Calculated properties

Calculations on the (11-20) surface of CuPt-ordered In2PAs (R3m) (6.3 Å film) with DFT-PBE (remark: doubtful: it includes the strain energy of another functional's geometry) yield a γ_surf of 0.53 J m⁻². Calculations on an Ag-for-Pd substitution (AgPd) in Pd1 Pt1 Te2 (Pmmm, #47) (25% Ag) with DFT-PBE yield an electronic density of states near the Fermi level (within about 0.4 eV) of 0.265 states/eV per atom. With MACE-MPA-0 (machine-learned potential), we obtain for Al2 As1 Ga1 P2 (P3m1, #156) an E_form of -0.52 eV atom⁻¹. Calculations on In4Ga2Al2SbAs7 (Amm2) with PBE+D3(BJ) yield an atomic volume of 26.7 A^3/atom. With DFT-PBEsol, we obtain for O8 Sn3 V1 (Immm, #71) an E_form of -1.90 eV atom⁻¹. With DFT-PBEsol, we obtain for the (11-20) surface of rhombohedral Al4C3 (R-3m) (8.4 Å film) (remark: doubtful: it includes the strain energy of another functional's geometry) a γ_surf of 1.99 J m⁻². With PBE+D3(BJ), we obtain for a Sb-for-S substitution (SbS) in 2H-tungsten disulphide (P63/mmc, #194) (under +2.4% of biaxial strain in the (0001) plane, 1 in 16) (remark: doubtful: the moment doesn't fit the electron count, so bands are partly filled on this k-mesh) a total spin magnetic moment of the cell of 0.671 μB and a largest local magnetic moment (spin contribution) of 0.090 μB. With GLLB-SC, we obtain for γ-GaSe (R3m) an effective mass of electrons of 0.15 m_e. In experiments on GaSe (phase not stated), the electron mass is 0.5 m_e (in the basal plane, indirect-gap conduction band minimum). With DFT (LDA), we obtain for Hf1 Ta2 Te8 Zr1 (P2/m, #10) (remark: doubtful: it includes the strain energy of another functional's geometry) an E_form of -0.57 eV atom⁻¹. Calculations on the (001) surface of molybdomenite (lead selenite) (19.2 Å film) with PW91 (remark: doubtful: the cells may differ in a second way, such as a distortion that only some of them made, so their differences needn't come from the stated change) yield an ionization potential of 5.83 eV. Calculations on a (110)-oriented slab of S4 Sn1 Ti1 (about 8 Å thick (on the ordered crystal's own axes)) with DFT-PBEsol yield an EA of 5.51 eV. Calculations on Al4 Mg1 (C2/m, #12) with DFT-PBEsol yield a calculated band gap of 0.00 eV.